At the r²SCAN on r²SCAN+rVV10 geometries level, a surface N atom (bonded to H and Si, and to Hf of the adsorbate; level with the adsorbate-free surface's top heavy atom) beside the adsorbed product of the step N-H* + N-HfCl3* → (N)2HfCl2* + HCl (earlier: HfCl4 binds at N-H and loses Cl as HCl) on β-Si₃N₄ (0001) with surface densities of 6.0 nm⁻² for NH₂ and 6.0 nm⁻² for NH (coverage 0.67 per nm²) (remark: the product may have lower forms) shows a Bader charge of N (ground state) of -1.72 e and a Bader charge of N (with the core hole, counting its charge) of -1.43 e. At the r²SCAN on r²SCAN+rVV10 geometries level, a surface N atom (bonded to H and Ga, and to Mo of the adsorbate; 0.1 Å above the adsorbate-free surface's top heavy atom) beside the adsorbed product of the step N-H* + MoO2Cl2 → N-MoO2Cl* + HCl on GaN(10-10) with one NH₂ adsorbed at each top-layer Ga site and one H at each top-layer N site (coverage 1.01 per nm²) (remark: the product may have lower forms) shows a Bader charge of N (ground state) of -1.35 e and a Bader charge of N (with the core hole, counting its charge) of -1.26 e. At the r²SCAN on r²SCAN+rVV10 geometries level, an N atom (bonded to 2 C and Si, and to Si of the surface) of intact adsorbed SiMe3(NMe2) on α-cristobalite SiO₂(101) surface with 4.9 F atoms per nm² (coverage 0.61 per nm²) shows a Bader charge of N (ground state) of -1.52 e, a Bader charge of N (with the core hole, counting its charge) of -1.33 e and an adsorbate's gain of Bader electrons with the core hole (which overstates the charge transfer) of 0.13. At the r²SCAN level, the O vacancy in sinoite (disilicon dinitride oxide) (charge -2) (remark: the vacancy's electrons may be shared out unevenly) shows a Bader charge of N (one atom 3.7 Å from the defect's centre) of -2.32 e, a Bader charge of Si (one atom 4.3 Å from the defect's centre) of 3.12 e and a Bader charge of N (one atom 4.9 Å from the defect's centre) of -2.27 e. At the r²SCAN level, the Al vacancy paired with a H interstitial defect in wurtzite aluminum nitride (charge -2, atom: N with 1 H at 1.04 Å and 3 Al at 1.88 to 1.90 Å, 1.0 Å from the defect) shows a Bader charge of N (ground state) of -2.10 e and a change in the Bader charge of N (from the perfect crystal) of 0.30 e. According to r²SCAN, one nitrogen atom introduced into the amorphous MoN structure (in one cell, at the highest saddle of the easiest endless path, with nearby atoms Mo 1.86, Mo 2.03, Mo 2.26 Å away) (remark: a learned potential made the glass) has a Bader charge of N of -1.11 e, a rough partial volume of N of 5.6 Å³ and a largest displacement of a host atom (one of N) of 1.66 Å. At the r²SCAN on r²SCAN+rVV10 geometries level, an N atom (bonded to 2 C and Hf) of intact adsorbed Hf(NMe2)4 on bare Rh(111) (coverage 1.01 per nm²) shows a Bader charge of N (ground state) of -1.28 e. According to r²SCAN on r²SCAN+rVV10 geometries, an N atom (in C8H20N2Si; bonded to 2 C and Si, and to Ru of the surface) of reacted SiH2(NEt2)2 (split into C8H20N2Si (on Ru) and 2 × H (on Ru)) on bare Ru(0001) surface (coverage 0.63 per nm²) (remark: other products may be lower) has a Bader charge of N (ground state) of -1.42 e, a Bader charge of N (with the core hole, counting its charge) of -1.29 e and an adsorbate's gain of Bader electrons with the core hole (which overstates the charge transfer) of 0.67. According to r²SCAN, Nᵢ diffusion in palladium silicide (Pd₂Si) [P-62m, no. 189] (at the highest saddle for diffusion in three dimensions, N next to 2 Si and 3 Pd) has a Bader charge of N of -1.74 e and a Bader volume of N of 10.4 Å³. At the r²SCAN on r²SCAN+rVV10 geometries level, a surface N atom (bonded to 5 Ti, and to B of the adsorbate; 0.2 Å above the adsorbate-free surface's top heavy atom) beside intact adsorbed BCl3 on bare TiN(100) (coverage 0.86 per nm²) shows a Bader charge of N (ground state) of -2.04 e and a Bader charge of N (with the core hole, counting its charge) of -1.64 e. According to r²SCAN on r²SCAN+rVV10 geometries, an N atom (bonded to 2 C, and to 2 Mo of the surface) of intact adsorbed pyridine on Mo(110), with half a layer of O in threefold hollows (2×1) (coverage 0.89 per nm²) has a Bader charge of N (ground state) of -1.35 e, a Bader charge of N (with the core hole, counting its charge) of -1.26 e and an adsorbate's gain of Bader electrons with the core hole (which overstates the charge transfer) of 0.89. At the r²SCAN level, an N atom (bonded to 1 N at 1.37 Å and 3 Ti at 2.06 to 2.08 Å; bonded to the added N; in the electrode's outer plane) at interstitial N (0.7 Å outside the electrode's outer plane) in a stack of metal-insulator-metal stack of monoclinic (010) ZrO₂ with (001) TiN electrodes and an additional oxygen dose of 5.5 × 10¹⁴ atoms/cm² (remark: one small model of the interface; includes a wider rearrangement of the stack) shows a Bader charge of N (ground state) of -1.00 e. According to r²SCAN on r²SCAN+rVV10 geometries, an N atom (bonded to 3 Si of the surface) of reacted NF3 (split into N (on Si) and 3 × F (on Si)) on (2×1)-reconstructed Si(100) surface with one Si–OH and one Si–H per dimer, all Si–OH on the same side of the row (coverage 0.85 per nm²) (remark: other products may be lower) has a Bader charge of N (ground state) of -2.24 e, a Bader charge of N (with the core hole, counting its charge) of -1.73 e and an adsorbate's gain of Bader electrons with the core hole (which overstates the charge transfer) of 0.46. At the r²SCAN on r²SCAN+rVV10 geometries level, an N atom (bonded to 2 C and Si) of intact adsorbed SiH(NMe2)3 on pristine RuAl (110) facet (coverage 1.00 per nm²) (remark: at best metastable, as a reacted form is lower) shows a Bader charge of N (ground state) of -1.55 e. According to r²SCAN, N on O's site next to Si on Ga's site in InGaZnO4 [P2/m] (Ga and Zn ordered in rows, charge 0, on the O site with 2 Ga at 1.90 Å and 2 Zn at 1.99 to 2.34 Å, atom: N with 1 Si at 1.70 Å, 1 Ga at 1.93 Å and 2 Zn at 1.98 to 2.18 Å, part of the defect) has a Bader charge of N (ground state) of -1.88 e. At the r²SCAN on r²SCAN+rVV10 geometries level, an N atom (in C6H18HfN3; bonded to 2 C and Hf; one of 2 alike) of the adsorbed product of the step O-H* + Hf(NMe2)4 → O-Hf(NMe2)3* + HNMe2 on hydroxylated monoclinic HfO₂(001) surface (7.6 bridging OH/nm²) (coverage 0.95 per nm²) (remark: the product may have lower forms) shows a Bader charge of N (ground state) of -1.29 e, a Bader charge of N (with the core hole, counting its charge) of -1.20 e, an adsorbate's gain of Bader electrons with the core hole (which overstates the charge transfer) of 0.17 and a range of the initial-state N 1s shifts over the like atoms (highest less lowest) of 0.06 eV. At the r²SCAN on r²SCAN+rVV10 geometries level, an N atom (bonded to H and 2 C) of intact adsorbed imidazole on bare Cu(111) surface (coverage 1.14 per nm²) shows a Bader charge of N (ground state) of -1.34 e. According to r²SCAN on r²SCAN+rVV10 geometries, an N atom (in C6H18N3Ti; bonded to 2 C and Ti; one of 3 alike) of the adsorbed product of the step O-H* + Ti(NMe2)4 → O-Ti(NMe2)3* + HNMe2 on hydroxyl-covered anatase TiO₂(001) with a terminal OH density of 4.7 × 10¹⁴ cm⁻² (coverage 0.78 per nm²) (remark: the real surface's full reconstruction is left out; the product may have lower forms) has a Bader charge of N (ground state) of -1.25 e, a Bader charge of N (with the core hole, counting its charge) of -1.18 e and an adsorbate's gain of Bader electrons with the core hole (which overstates the charge transfer) of 0.12.